Computed values

Task: estimate the optPBE-vdW result for BiSb₃S₄TeSe (Cm).
Answer: CBM effective mass 0.31 m_e

Task: estimate the PET-OMat-S (machine-learned potential) result for NbOsSb (F4̄3m).
Answer: K0 174 GPa

Task: estimate the PBEsol+DMFT result for Mg₃Ta₂NbN₆ (C2/m).
Answer: calculated bandgap 0.0 eV

Q: What does DFT-PBEsol give for Nb₂MoCN₂ (Amm2)?
A: The electronic DOS in a window of about ±0.4 eV centered on the Fermi energy is 0.224 states/eV per atom and the highest zone-center phonon frequency of the computed cell is 678.8 cm⁻¹.